Computed values

crystal; case; functional; remark; A_iso(⁶⁷Zn) [MHz]; ⁶⁷Zn hyperfine principal value (smallest in magnitude) [MHz]; intermediate-magnitude ⁶⁷Zn A-tensor principal component [MHz]; largest-magnitude principal component of the zinc-67 hyperfine interaction [MHz]
InGaZnO4 (amorphous); "Zn atom (neighbours O at 1.88, 1.94 and 1.97 Å; nearest metal Zn at 2.95 Å; 2.09 Å from the defect) at an O vacancy (charge +1; the missing O was bonded to 1 In, 1 Ga and 1 Zn; nearest metals In at 1.9 Å, Zn at 2.1 Å, Ga at 2.3 Å, In at 3.0 Å and In at 3.4 Å)"; HSE06 on r²SCAN geometries; "not checked against measurements; a learned potential made the glass; it may ionize in a larger cell; the isotropic part lacks core polarization; this form is never the stable one in HSE06"; 97.0; 91.0; 94.0; 107